Simulation summary

Q: What does optB86b-vdW on r2SCAN geometries give for substitutional Pd on the Al site in OsAl [Pm-3m] (chemical potentials bounded by the elemental phases or spontaneous vacancy formation, competing compounds not considered) (remark: not checked against measurements)?
A: The heat of solution of bulk palladium at the Os-rich limit is 1.28 eV and the heat of solution of bulk palladium at the Al-rich limit is 2.02 eV.

Q: What does r2SCAN+rVV10 give for octafluorocyclobutane adsorbed on fluorinated rutile TiO2(110), with 5.2 terminal F and 5.2 bridging F per nm² (associative (non-dissociative) adsorption at 0.87 nm⁻²) (remark: the surface is metastable, as it has a lower form)?
A: The adsorbate net charge from Bader analysis is 0.00 e and the adsorption-induced vacuum level shift is -0.10 eV.

Q: What does r2SCAN give for hexagonal GaN (P63mc) with Zr substituting for 6.25% of the Ga atoms (2.7×10²¹ cm⁻³) (neutral dopants in a periodic supercell, undoped r2SCAN lattice parameters, without SOC) (remark: not checked against measurements; dopant states pin the Fermi level, so the carrier count is an estimate)?
A: The Zr character of the CBM is 0.9 % and the minority-minus-majority spin splitting of the conduction band minimum (CBM) is 0.012 eV.

Task: estimate the HSE06 on r2SCAN geometries result for a Zn atom (bonded to 4 O; 2.97 Å from the defect) at interstitial H (charge -1; as a hydroxyl; nearest metals Zn at 2.3 Å, Zn at 2.4 Å, In at 2.8 Å, Zn at 3.0 Å and In at 3.0 Å) in amorphous In-Zn mixed oxide with a molar In-to-Zn ratio of 1:2 (remark: such values missed their lab check; a learned potential made the glass; it may ionize in a larger cell; metals trap two of the electrons, and in HSE06 such forms are almost never as stable as charge +1).
Answer: nuclear quadrupole coupling constant C_Q of ⁶⁷Zn 28.2 MHz

Task: estimate the PBEsol result for a pair made of substitutional Cl on the Se site and a Se vacancy in 2H-tungsten diselenide (2H polytype, at the measured lattice, charge -1, Cs symmetry, atom: the defect's Cl, with 3 W as neighbours).
Answer: Einstein frequency along the stiffest axis (all other atoms fixed) 286 cm^-1

Task: estimate the r2SCAN result for a Ga atom (bonded to 4 O; to 5 O without the defect; 3.35 Å from the defect) at interstitial H (charge +1; as a hydroxyl; nearest metals Ga at 2.3 Å, Ga at 2.4 Å, Ga at 2.6 Å, Ga at 3.3 Å and Ga at 3.3 Å) in amorphous Ga-Zn oxide (Ga:Zn = 2:1) (remark: such values missed their lab check; a learned potential made the glass; the sign means little, as η is near 1).
Answer: gallium-71 quadrupolar coupling C_Q -19.6 MHz and electric-field-gradient (EFG) asymmetry η 0.95

Q: What does LAK on r2SCAN geometries give for an H atom (neighbours Ga at 1.58 Å (which has 3 O), Ga at 1.73 Å (5 O); nearest O at 2.46 and 2.48 Å) at an O vacancy with one H 3.4 Å away (charge 0; as H on metal; the missing O was bonded to 3 Ga; the metals nearest to the vacant site are Ga at 2.2 Å, Ga at 2.4 Å, Ga at 2.6 Å, Ga at 3.1 Å and Ga at 3.3 Å) in non-crystalline Ga2O3 (remark: a learned potential made the glass; this form is never the stable one in HSE06)?
A: The s contribution to the local spin moment in the PAW sphere is 0.003 electrons.

Task: estimate the B3LYP-D4/C-PCM result for the fourth transition state in the aqueous cleavage of the Sc-O bond of ScF2(H2O)-OSc(OH)2(H2O) (a cluster model of Sc2O3) by HF2⁻ (3 further explicit waters, etchant at 1 mol/L, a path on which the metal first binds the new group; at this point: Sc-O breaks).
Answer: scandium–oxygen separation along the bond to the leaving group 2.994 angstrom and magnitude of the imaginary frequency ν‡ 104 cm^-1

Q: What does HISS give for a pair made of a substitutional S dopant and a substitutional Sn dopant in diamond-cubic germanium (spin-polarized, total moment 1 μB at charge state +1 and 0 μB at charge state 0) (remark: it has rearranged away from the named sites; such values missed their lab check)?
A: The relaxation energy in charge state +1, from the equilibrium geometry of charge state 0 is 0.62 eV and the relaxation energy in charge state 0, from the equilibrium geometry of charge state +1 is 0.24 eV.

Q: What does rev-vdW-DF2 give for the band of the rock of CH3 bonded to N (the 2nd highest in wavenumber of 3 such; 3 modes per cell) at the reacting site after the step B-O-H* + Hf(NMe2)4 → B-O-Hf(NMe2)3* + HNMe2 (earlier: BCl3 binds at O-H and loses Cl as HCl, then H2O replaces the grafted group's Cl with OH, releasing HCl (twice)) on hydroxylated (101) face of α-cristobalite SiO2 with 4.9 OH nm⁻² present as single silanols (lateral cell size 1.6 nm²) (remark: such values missed their lab check in r2SCAN+rVV10; the product may have lower forms)?
A: The harmonic vibrational frequency (intensity-weighted average) is 1117 cm^-1.

Q: What does r2SCAN give for a pair made of substitutional N on the O site and substitutional Sr on the Hf site in HZO [Pc] (polar orthorhombic phase, Hf and Zr in alternate (001) planes, charge +1, at a 3-fold site of O, C1 symmetry, atom: the defect's N, with 2 O, 1 Zr, 1 Sr and 1 Hf as neighbours)?
A: The Einstein frequency along the stiffest axis (all other atoms fixed) is 740 cm^-1, the middle principal Einstein frequency of the atom with the rest of the lattice held fixed is 632 cm^-1 and the Einstein wavenumber along the softest principal axis (all other atoms fixed) is 455 cm^-1.

Q: What does r2SCAN give for N on O's site near the interface of Al2O3 on Al0.25Ga0.75N(0001) (1.7 Å into the amorphous Al2O3 from interface 2, the N face, (000-1), of Al0.25Ga0.75N against Al2O3, at a site bonded to 3 Al) (remark: one site in one model; one charge is only metastable; the glass itself may hold the carrier; the same calculation in HSE06 missed its lab check)?
A: The (+1/0) charge transition level above the VBM of Al0.25Ga0.75N is -0.31 eV.

Q: What does PBEsol give for the band of the Si-H stretch of SiH bonded to three Si (one mode per cell) beside the reacting site before the step SiH3CH3(g) → SiH2CH3* + H* (at two bonded surface atoms (bare Si and bare Si)) on otherwise H-saturated Si(110) surface (lateral cell size 1.3 nm²) (remark: not checked against measurements)?
A: The per-cell infrared absorption intensity for light polarized normal to the surface is 6.2 km/mol.

Task: estimate the HSE06 on r2SCAN geometries result for 4H-SiC (space group P6₃mc) in which Tl replaces 2.78% of the C atoms (1.3×10²¹ cm⁻³) (neutral dopant in a periodic supercell, hexagonal site with 4 Si neighbors, undoped r2SCAN lattice parameters, 3m site symmetry, without SOC) (remark: not checked against measurements; another form is close in energy, and other methods may prefer it).
Answer: theoretical mean energy of the second-lowest minority-spin impurity band in the gap above the valence band edge 1.90 eV, theoretical bottom of the second-lowest minority-spin impurity band in the gap above the valence band edge 1.57 eV, theoretical second-lowest minority-spin in-gap impurity band, top above E_VBM 2.86 eV, filling of the second-lowest minority-spin impurity band in the gap 75 %, Tl-projected weight of the second-lowest minority-spin IB in the gap 33 % and percentage of the second-lowest-energy minority-spin dopant-induced gap band residing on atoms next to thallium 28 %

Q: What does ωB97M-V//ωB97X-D3(BJ) give for the gas-phase ion-pair formation e⁻ + LaEt2(OH) → LaEt(OH)⁺ (rearranged) + C2H5⁻ + e⁻ (remark: not checked against measurements)?
A: The thermochemical threshold Eth(0 K) is 7.57 eV.

Q: What does r2SCAN with half a core hole give for an O atom (neighbours Ga at 1.89 Å (which has 5 O), Zn at 1.96 Å (4 O), In at 2.07 Å (5 O)) in amorphous phase of In-Ga-Zn-O with 1:4:1 cation stoichiometry (quenched structure 3, no defects, broadening of 1 eV, energy axis shifted so the ZnO peak matches experiment) (remark: such values missed their lab check; a learned potential made the glass)?
A: The E_onset (O K-edge, σ = 0.25 Mb) is 531.37 eV, the centre of gravity of the oxygen K-edge X-ray absorption spectrum over 528–548 eV is 538.98 eV, the position of the 1st of 3 absorption peaks at the O K edge is 534.6 eV, the energy of the 2nd of 3 peaks in the O K-edge XANES is 538.7 eV and the O K-edge photoabsorption peak location (no. 3 of 3) is 543.5 eV.